Calculated properties

Ta₂GaC [R3m]; MACE-MPA-0 (machine-learned potential); formation energy -0.53 eV per atom
moncheite (PtTe₂), +0.5% uniaxial strain parallel to [112̄0]; PET-OMat-S (machine-learned potential) (remark: without LO-TO splitting); highest zone-center phonon 170 cm⁻¹
antiperovskite SnY₃C; DFT (r2SCAN); formation energy -0.83 eV per atom
HfIr₂Ga [I4/mmm], biaxial ε∥ = -0.8%, (001) plane; DFT (r2SCAN); lowest optical phonon at the zone centre (negative if imaginary) 122.8 cm⁻¹
LaPt [P6₃/mmc]; DFT (r2SCAN); volume 26.6 Å³ per atom
cubic ZnO₂; SCAN+rVV10; volume 9.5 Å³ per atom
RbKI₂O₆ [Pm]; DFT (r2SCAN); calculated smallest direct gap 2.979 eV
LaYCu₂ [Fm3̄m]; hybrid DFT (HSE06); density of states within about 0.2 eV of the Fermi level 0.570 states/eV per atom
Ca₂HfZrSbP₃ [Pm], at 4 GPa; DFT (PBEsol); lowest optical phonon at the zone centre (negative if imaginary) 86.87 cm⁻¹
RbBeBr₂Cl [Cmc2₁]; AM05 (remark: doubtful: it includes the strain energy of another functional's geometry); energy of mixing from RbBeCl3 and RbBeBr3 in the Cmc21 structure -2.192 meV/atom
La₃CuO₆ [P2/m]; DFT (r2SCAN); hole mass (harmonic mean over directions) 2.559 m_e
Y₃Ag₂Ga [P4/mmm]; HSE12s; calculated band gap 0.00 eV
Sc₂Co₅IrB₄ [Cmmm]; DFT (r2SCAN); mean distance from Co to its 4 nearest neighbours 2.042 Å
AgGaS₂ [R3̄m]; DFT (PBEsol); lowest optical phonon at the zone centre (negative if imaginary) 55.17 cm⁻¹
AgAu5In2 [I4/mmm]; SevenNet-0 (machine-learned potential) (remark: doubtful: the cell and its end members may not have kept one structure); energy of mixing from Ag3In and Au3In in the Pm-3m structure -15.59 meV/atom
Si₅C₃Sn₂ [Imm2]; DFT (PBEsol); volume 15.5 Å³ per atom